Simulation summary

Crystal & Space group & Case & Functional & Result \\
\hline
C1 O6 Si2 & #5 & -1% axial strain in the [010] direction & SevenNet-l3i5 (machine-learned potential) & energy relative to the unstrained cell 0.394 meV/atom; uniaxial stress, positive in tension -1.169 GPa \\
Ti1 W3 & #10 & -1.5% axial strain in the [001] direction & EAM (force field) & energy relative to the unstrained cell 3.591 meV/atom; uniaxial stress, positive in tension -4.689 GPa \\
Pd1 Pt1 Te4 & #10 & under biaxial strain of +1% in the (001) plane & PET-MAD-S 1.6 (machine-learned potential) & energy relative to the unstrained cell 0.944 meV/atom; mean in-plane stress, positive in tension 0.609 GPa \\
Cd8 Se5 Te3 & #156 & (0001) in-plane biaxial strain of -3%, no out-of-plane cell relaxation & PET-OMat-S (machine-learned potential) & energy relative to the unstrained cell 17.80 meV/atom; mean in-plane stress, positive in tension -3.138 GPa \\
S1 Sb2 Te2 & - & two-dimensional crystal, biaxially strained in plane by +0.75% & SevenNet-l3i5 (machine-learned potential) & energy relative to the unstrained cell 0.638 meV/atom; mean in-plane stress, positive in tension 0.452 N/m \\
Al1 As1 O4 & #82 & -1% axial strain in the [001] direction & PBEsol & energy relative to the unstrained cell 0.217 meV/atom; uniaxial stress, positive in tension -0.327 GPa \\
O3 Sc2 & #12 & -2.4% axial strain in the [001] direction & rigid-ion Morse (force field) & energy relative to the unstrained cell 5.685 meV/atom; uniaxial stress, positive in tension -6.201 GPa \\
In2Ga2PAs2Sb & Pmm2 & +1.6% uniaxial strain along [001], other dimensions held & PBEsol & energy relative to the unstrained cell 1.699 meV/atom; uniaxial stress, positive in tension 1.381 GPa \\
Ag3 Au3 Cu2 & #115 & (001) in-plane biaxial strain of +3%, no out-of-plane cell relaxation & PBE & energy relative to the unstrained cell 19.94 meV/atom; mean in-plane stress, positive in tension 6.133 GPa \\
B1 Co1 Fe1 & #38 & +1.5% axial strain in the [100] direction & PET-OMat-S (machine-learned potential) & energy relative to the unstrained cell 1.909 meV/atom; uniaxial stress, positive in tension 4.504 GPa \\
Al1 Ga3 In2 Sb6 & #8 & shear strain of +2.4% between the [010] and [100] directions & r2SCAN & energy relative to the unstrained cell 1.720 meV/atom; shear stress 0.712 GPa \\
MgZnO2 & R-3m & -1.5% uniaxial strain along [11-20] & PET-OMat-S (machine-learned potential) & energy relative to the unstrained cell 1.626 meV/atom; uniaxial stress, positive in tension -3.527 GPa \\
Ge1 Si5 Sn2 & #156 & -1% axial strain in the [11-20] direction & GFN1-xTB (tight binding) & energy relative to the unstrained cell 0.542 meV/atom; uniaxial stress, positive in tension -0.708 GPa \\
Co2 Ge3 Pt4 & #38 & under biaxial strain of -1% in the (001) plane & MACE-MPA-0 (machine-learned potential) & energy relative to the unstrained cell 1.775 meV/atom; mean in-plane stress, positive in tension -1.999 GPa \\
Al4 As4 In3 P3 & #160 & -0.8% axial strain in the [0001] direction & PET-OMat-S (machine-learned potential) & energy relative to the unstrained cell 0.541 meV/atom; uniaxial stress, positive in tension -0.888 GPa \\
Mo3 S6 Se2 W1 & #156 & under biaxial strain of +1% in the (0001) plane & PBE+D3(BJ) & energy relative to the unstrained cell 2.691 meV/atom; mean in-plane stress, positive in tension 2.604 GPa \\